Task: estimate the GW (G0W0 from r²SCAN) result for Ag₂CdSnSTe₃ (space group Cm, monoclinic) (-3% uniaxial strain along [010]).
Answer: calculated band gap 0.5 eV

Experimentally, InGaZnO4 (R-3m) at ambient pressure has a band gap of 3.5 eV (single crystal).
Q: What does MS-B86bl give for IGZO (InGaZnO₄) (space group R3m, rhombohedral) (at 10 GPa)?
A: The calculated band gap is 1.6 eV.

Q: What does HSE06+D3(BJ) give for titanium monofluoride (TiF) (space group R3̄m, rhombohedral)?
A: The calculated band gap is 0.0 eV.

Q: What does HISS give for NbVB2 (space group Pmc21)?
A: The calculated band gap is 0.0 eV.

Q: What does vdW-DF give for ordered ScTe₀.₅S₀.₅ (space group R3m, rhombohedral) (+1% biaxial strain in the (11-20) plane)?
A: The calculated band gap is 0.0 eV.

Task: estimate the hybrid DFT (HSE06) result for RbO₂Cl (space group Cmcm, orthorhombic) (+1% biaxial strain in the (001) plane, other dimensions held).
Answer: calculated band gap 4.2 eV

Q: What does hybrid DFT (HSE06) give for CdAl4O7 (space group C2/c)?
A: The calculated band gap is 4.9 eV.

Task: estimate the hybrid DFT (HSE06) result for Sr₄CuAu (space group P4/mmm, tetragonal).
Answer: calculated band gap 0.0 eV

Task: estimate the hybrid DFT (HSE06) result for CdHg₂Zn₂Te₅ (space group R3m, rhombohedral).
Answer: calculated band gap 0.9 eV

Task: estimate the DFT (PBEsol) result for strontium sulfate (SrSO₄) (space group I4₁/amd, tetragonal).
Answer: calculated band gap 5.7 eV

Task: estimate the HLE17 result for indium tantalate (InTaO₄) (space group Cmmm, orthorhombic) (+3% shear strain between [010] and [100]).
Answer: calculated band gap 2.7 eV

Q: What does hybrid DFT (HSE06) give for NaLi₂Zr₃Rh₃Sn₃ (space group Imm2, orthorhombic)?
A: The calculated band gap is 1.7 eV.